DFT results

Q: What does HSE06 give for interstitial Si near the interface of HfO2/SiO2 on Si(001) (2.5 Å into the amorphous HfO2 from interface 2, the first interface of SiO2 with HfO2, bonded to 1 Hf + 3 O at charge +2, bonded to 1 Hf + 3 O at charge 0) (remark: one site in one model; a metastable level; not converged with the cell's size; this method missed its lab check)?
A: The transition level above valence band of Si (+1/0) is 1.01 eV, the transition level below conduction band of Si (+1/0) is 0.11 eV, the transition level above valence band of amorphous SiO2 (+1/0) is 4.52 eV, the transition level below conduction band of amorphous SiO2 (+1/0) is 2.96 eV, the transition level above valence band of amorphous HfO2 (+1/0) is 4.20 eV and the transition level below conduction band of amorphous HfO2 (+1/0) is 1.35 eV.

Task: estimate the HSE06 result for B substituting for the Si atom at a dangling-bond site (three Si back bonds) near the Al$_2$O$_3$/Si(001) interface (depth 0.9 Å in the Si, upper (001) face against Al$_2$O$_3$, interface 1) (remark: one site in one model; one charge is only metastable; this method missed its lab check).
Answer: transition level above valence band of Si (-1/-2) 1.48 eV

Task: estimate the r²SCAN result for a Si dangling bond (backed by three Si, a centre of the Pb family) with added O near the interface of SiO$_2$ on a Si(001) substrate (model #3) (at a depth of 0.9 Å in the Si from interface 1) (remark: one site in one model; a lower structure may be missing; the passivant also bonds to other atoms; includes a wider rearrangement of the stack; its rebonding leaves an atom further out short of a bond; the same calculation in HSE06 missed its lab check).
Answer: transition level above valence band of Si (+1/0) 0.01 eV

Task: estimate the HISS result for an interstitial H atom near the interface of a HfO$_2$ layer on Si(001) (0.2 Å into the Si from interface 1, the upper (001) face of Si against HfO2, bonded to 1 O at charge +1, bonded to 2 Hf at charge -1) (remark: one site in one model; a metastable level in HSE06; its rebonding leaves an atom further out short of a bond; its depth differs with its charge; the same calculation in HSE06 missed its lab check).
Answer: transition level above valence band of Si (0/-1) 0.37 eV